Simulation summary

r2SCAN molecular dynamics run on a-SiO2 with F (reconstructed), one impact of a neutral 5 eV O atom, impinging along the normal, aimed 0.1 Å from the highest Si, with the line 0.89 Å from an F atom 0.8 Å over the top and 0.10 Å from an Si atom 0.4 Å under the top, surface at 0 K, depths below the host's highest atom (above it negative) (remark: one trajectory, not a mean; a learned potential made the glass) finished: projectile depth in the 66.5 fs snapshot = -0.82 Å, projectile depth in the 92.8 fs snapshot = -0.48 Å, projectile depth in the 118.5 fs snapshot = -0.41 Å, projectile depth in the 156.3 fs snapshot = -0.60 Å, projectile depth in the 198.7 fs snapshot = -0.23 Å